Calculated properties

ωB97M-V/SMD//B3LYP-D4 with no outer waters predicts that [IrCl3(H2O)3] in water (oct., spin mult. 1) has a lowest Ir–Cl WBI of 0.47, a largest Wiberg index of any bond between iridium and chlorine of 0.58, a minimum Ir–water Wiberg bond order of 0.29 and a largest Ir–water Wiberg bond order of 0.38.
ωB97X-D3(BJ) gives gaseous ZrCp2Cl (name: chlorobis(cyclopentadienyl)zirconium) a shortest centre–ligand Zr–C bond distance of 2.462 Å, a largest Zr–C separation between centre and ligand of 2.503 Å, a Zr-Cl internuclear distance of 2.417 Å, a Cl–Zr–Cg angle (Cg = Cp ring centroid) of 112 deg and a Cg–Zr–Cg angle (Cg = Cp ring centroid) of 136 deg.
LAK on r²SCAN geometries gives an In atom (neighbours O at 2.12, 2.12, 2.13, 2.17, 2.39 and 2.47 Å; nearest metal Ga at 3.19 Å; 4.44 Å from the defect) at an O vacancy (charge +1; the missing O was bonded to 3 Ga; nearest metals Ga at 1.6 Å, Ga at 1.9 Å, Ga at 2.2 Å, In at 3.2 Å and Ga at 3.7 Å) in amorphous In-Ga oxide (In:Ga = 1:2) (remark: not checked against measurements; a learned potential made the glass; the isotropic part lacks core polarization; this form is never the stable one in HSE06) a ¹¹⁵In isotropic hyperfine coupling constant of 139 MHz, a principal hyperfine parameter Aii of ¹¹⁵In (smallest in magnitude) of 135 MHz, an A_mid(¹¹⁵In) (hyperfine principal value of intermediate magnitude) of 135 MHz and a ¹¹⁵In hyperfine interaction along the principal axis of strongest coupling of 147 MHz.
PBE0-D3(BJ)//ωB97X-D3(BJ) gives the gas-phase ion-pair formation e⁻ + Nb(NtBu)(OH)2 → Nb(NtBu)(OH)⁺ + OH⁻ + e⁻ (remark: not checked against measurements) a 0 K thermochemical limit for the reaction of 9.88 eV.